Calculated properties

Ru in No. 194, exchange of a solute Cr atom with a neighboring Ru vacancy, migration path of 2.7 Å, initial-to-final site vector (1, 1, 0) in crystal coordinates | RPBE (remark: not checked against measurements) | migration barrier 1.42 eV